First-principles data

Calculations on a neutral Cs-site vacancy (V_Cs) in Cs2IrClBr5 (I4mm, tetragonal) (supercell of 36 atoms) with optB86b-vdW yield a D(E) averaged from about 0.4 eV below to about 0.4 eV above EF of 0.753 states/eV per atom, an electron spin polarization in an energy window around EF of -34.57 % and a maximum atom-resolved spin moment of 0.738 μB.

With r²SCAN, we obtain for a neutral Y antisite on the Al site (Y_Al) (14-fold site) in LaY4Al5 (P4/mmm, tetragonal) (supercell of 40 atoms) a D(E) averaged from about 0.4 eV below to about 0.4 eV above EF of 0.556 states/eV per atom.

Calculations on Cr substituting for Ru in RuO2 (Pa-3) (1 in 8) with PBEsol+SOC (remark: doubtful: the run may have ended in a false, metastable or unconverged electronic or spin state) yield a D(E) averaged from about 0.4 eV below to about 0.4 eV above EF of 0.663 states/eV per atom, a M_tot per cell of 0.018 μB, a maximum atom-resolved spin moment of 0.056 μB and a highest atom-resolved orbital moment mL in absolute value of 0.005 μB.

With r²SCAN, we obtain for a substitutional In impurity at the Mo site (In_Mo) in TaMoN (P4/nmm, tetragonal) (on 1 of 8 sublattice sites) a D(E) averaged from about 0.4 eV below to about 0.4 eV above EF of 0.314 states/eV per atom.

Calculations on a neutral Ti vacancy in TiNi5As (P4/mmm) (28-atom cell) with r²SCAN yield a D(E) averaged from about 0.4 eV below to about 0.4 eV above EF of 0.375 states/eV per atom.

Calculations on a neutral Al-on-Cu antisite in Ru2PtCuAl2 (Cmmm) (24-atom cell) with r²SCAN+SOC yield a D(E) averaged from about 0.4 eV below to about 0.4 eV above EF of 0.642 states/eV per atom.

Calculations on MoCu3Te4 (P-43m, cubic) with LDA yield a D(E) averaged from about 0.4 eV below to about 0.4 eV above EF of 0.709 states/eV per atom.

With HISS, we obtain for In6GaSb7 (C2/m, monoclinic) a D(E) averaged from about 0.4 eV below to about 0.4 eV above EF of 0.496 states/eV per atom.